Simulation summary

According to r²SCAN+rVV10, Ga-substituted wurtzite Al$_{0.75}$Sc$_{0.25}$N (16.7% cation-site substitution) ((0001) film at +1% biaxial strain, one quasi-random Al28Sc12Ga8N48 cell) has an average QTAIM atomic charge of Al of 2.49 e, an average QTAIM atomic charge of Ga of 1.64 e, an average QTAIM atomic charge of Sc of 1.89 e and an average QTAIM atomic charge of N of -2.20 e.

At the r²SCAN ΔSCF on HSE06 geometries level, a C atom (bonded to 3 Si at 1.79 to 1.80 Å; 2.0 Å from the defect's centre; 3.1 Å into the 4H-SiC from the interface at the C face (000-1) of 4H-SiC) at a Si vacancy (charge -2; spin moment 2 μB; 3.9 Å into the 4H-SiC from the interface at the C face (000-1) of 4H-SiC) in a stack of 4H-SiC with SiO$_2$ films on its polar faces (model 4) (remark: atoms' shifts narrowly missed their lab check; one small model of the interface; the mean of any spin-split line) shows a C 1s core-level shift (CLS) referenced to the same atom in the defect-free cell of -2.61 eV.

According to HSE06//r²SCAN+rVV10, the reaction H(surface) + HBr(g) → Br(surface) + H2(g) on silicon (100)-(2×1) with a single hydrogen on each dimer atom, after 3.4 H per nm² are replaced by bromine (1.18 nm² cell) (remark: r2SCAN+rVV10 missed its lab check on metals) has a mean reaction energy between zero coverage and this coverage of -0.70 eV and an avg. reaction energy, initial coverage 1.7 nm⁻², final coverage as stated of -0.69 eV.

At the harmonic transition-state theory on RPBE//rev-vdW-DF2 level, the reaction Mo(C6H6)2* → Mo(cyclo[CCHCHCHCHCH])(C6H6)* + H* on Mo(110) precovered with 4.6 O per nm² (1.75 nm² cell) (remark: any barrier to entering the layer is left out; may be too fast, as any rise to the separated fragments isn't counted) shows a common logarithm of the reaction probability per surface collision from the gas phase at 300 °C, layer blocking not included of -9.1.

According to r²SCAN+rVV10//rev-vdW-DF2, the NbF(a) → Nb(a) + F(a) dissociation step on the Si-terminated NbSi$_2$(10$\bar{1}$2) facet (remark: this method puts whole depositions too far uphill; the surface itself rearranges) has a ΔE of reaction with adsorbates at infinite separation of 0.60 eV.

At the ωB97M-V/SMD//B3LYP-D4 level, the third transition state in the aqueous cleavage of the Si-O bond of SiF2-O in the ring SiF2O(SiH2O)4 (a cluster model of SiO2) by acid hydrolysis with H3O⁺ (3 further explicit waters, etchant at 1 mol/L, associative path; at this point: H transfer) shows a Wiberg bond order (WBO) of the silicon–oxygen bond to the leaving group of 0.39, an intrinsic atomic orbital (IAO) charge on the Si center of 1.99 e and an IAO atomic charge on the departing O atom of -0.85 e.

According to ωB97M-V/C-PCM//B3LYP-D4 with no outer waters and a literature proton hydration energy, the aqueous equilibrium [In(C10H12N2O8)(H2O)2]⁻ ⇌ [In(C10H12N2O8)(OH)]²⁻ + H2O + H⁺ (ligand, in any protonation state: ethylenediaminetetraacetate) (remark: the same calculation in ωB97M-V/SMD missed its lab check) has a −log K$_a$ at 25 °C of 8.5.

According to HSE06-D3(BJ)//r²SCAN+rVV10, the reaction [C6H5S]* + Hf(NMe2)4 → NMe2* + [C6H5S]Hf(NMe2)3 (Hf(NMe2)4 = tetrakis(dimethylamido)hafnium) at a full inhibitor layer of benzenethiol (bound by PhSH + OH* → C6H5S* + H2O; 4.2 per nm²), less one molecule per cell, on amorphous HfO$_2$ with 6.7 OH/nm² (1.19 nm² cell) (remark: not checked against measurements; one patch of a glass that a learned potential made) has a ΔE$_r$ for forming the adsorbed products from the non-interacting reactants of -0.73 eV.

At the B3LYP-D4/C-PCM level, the first transition state in the aqueous cleavage of the Si-Si bond of SiH(GeH3)(SiH3)-SiH3 (a cluster model of SiGe) by OH⁻ (3 further explicit waters, etchant at 1 mol/L, associative path; at this point: Si-O forms) shows a Si–Si_LG distance (LG: leaving group) of 2.335 Å, an absolute value of the imaginary frequency of 105 1/cm, a length of the forming Si–O bond of 2.382 Å and an entering group–reaction centre–leaving group angle of 81 degrees.

According to r2SCAN meta-GGA, an interstitial H solute at the [001] Σ5 (310) symmetric tilt grain boundary in C1 NiSi$_2$ (one solute atom per 0.92 nm²) (remark: not checked against measurements; the fracture surfaces are metastable; the cut leaves faces that lie above the crystal's plain ones) has a change in Griffith work of interfacial separation per solute atom (Rice-Wang, negative if embrittling), solute at the energetically preferred site on either fracture surface of -0.85 eV, a work of separation with solute minus that without, per area (solute at the most stable site of either fracture surface) of -0.15 J m-2 and a surface binding energy of the solute with respect to an interstitial site in bulk NiSi$_2$, most stable site on either fracture surface, negative for binding of -2.11 eV.

At the r²SCAN + Boltzmann transport level, O/Ag(111) (fcc Ag) at 4.3 O atoms/nm² after random deposition and annealing (mean of 2 samples, 117 Å² surface cell) (remark: this method missed its lab check; some of the deposited atoms didn't stay) shows a diffuse scattering fraction 1 - p (0 for specular scattering) of 0.694 and a thickness-normalized surface resistivity contribution, Δρ·t per surface, thick film of 10.67 μΩ cm nm.

At the ωB97M-V//PBE0-D3(BJ) level, the gas-phase reaction ZnF2 + H2S → ZnF(SH) + HF (remark: not checked against measurements; the reactants first form a complex; the barrier from the reactants' complex may be much higher) shows a H$_{TS}$ − ΣH(separated reactants) at 298 K, one step of -11.6 kJ/mol, a ΔG‡ (298 K, 1 bar), one step, relative to separated reactants of 25 kJ/mol, a ΔG‡ (500 K, 1 bar), one step, relative to separated reactants of 51 kJ/mol and a ΔG‡ (700 K, 1 bar), one step, relative to separated reactants of 76 kJ/mol.